DFT results

Formula & Symmetry & Theory & Hill shear modulus [GPa] & Hill Young's modulus E$_{H}$ [GPa] & c$_{11}$ [GPa] & c$_{12}$ [GPa] & c$_{44}$ [GPa] \\
\hline
rock-salt LaP & Fm$\bar{3}$m & DFT (PBEsol) & 46.45 & 116.2 & 180.9 & 26.40 & 32.63 \\